Simulation summary

formula; symmetry; theory; calculated band gap [eV]
intermetallic La₂Hg₃Sn₃; Pmmm; r²SCAN; 0.00
CuIn₃Sb₂Se₂; P4̄m2; r²SCAN; 0.00
Ac₄GaSi₃ (actinium gallium silicide); Pmm2; r²SCAN; 0.00
SrZr(BO₃)₂; R3̄; G0W0 with spin-orbit coupling; 7.70